{"compound": "Sr2CuO2ClBr", "space_group": "I4mm", "system": "(100) surface plane, 9.8 Å slab", "method": "DFT-HSE06", "work function φ [eV]": 4.5}